According to PBEsol, the magnesium niobium oxide MgNb2O6 in Cmmm, #65 (remark: doubtful: it includes the strain energy of another functional's geometry) has a relative energy E_rel (reference: P-421m ordering) of 33.39 meV/atom.
According to LDA, ordered Ge0.5Si0.5O2 in Immm, #71 (remark: doubtful: it includes the strain energy of another functional's geometry) has a relative energy E_rel (reference: P-421m ordering) of 3.489 meV/atom.